Computed values

YIrSn [#62], Cu substitutional on Ir, on 1 of 8 sublattice sites by GGA-PBEsol -> average DOS within approximately ±0.4 eV of the Fermi level 0.562 states/eV per atom
RuCuCo2Al4 [I4/mmm], neutral Ru vacancy, 32-atom cell by GGA-PBEsol -> average DOS within approximately ±0.4 eV of the Fermi level 0.419 states/eV per atom
GdNiO3 [#167] by HSE -> average DOS within approximately ±0.4 eV of the Fermi level 0.090 states/eV per atom, spin polarization ratio near the Fermi energy 100 %, maximum spin magnetic moment on a single atom 6.940 μB
Zr3AlS [#63], Hf substitutional on Zr (15-fold site), on 1 of 18 sublattice sites by r²SCAN -> average DOS within approximately ±0.4 eV of the Fermi level 0.631 states/eV per atom
Hf2ZrNi [#123] by r2SCAN+SOC -> average DOS within approximately ±0.4 eV of the Fermi level 0.930 states/eV per atom
Co7Ni2AgCu2 [Cm] by r²SCAN -> average DOS within approximately ±0.4 eV of the Fermi level 0.801 states/eV per atom, spin polarization ratio near the Fermi energy -65.30 %, maximum spin magnetic moment on a single atom 2.021 μB
CaAg2TeSe4 [#74], neutral missing Ag atom (site 1 of 2), supercell of 32 atoms by r2SCAN+D3(BJ)-ATM -> average DOS within approximately ±0.4 eV of the Fermi level 0.347 states/eV per atom
LaB2 [P6/mmm] by HSE -> average DOS within approximately ±0.4 eV of the Fermi level 0.392 states/eV per atom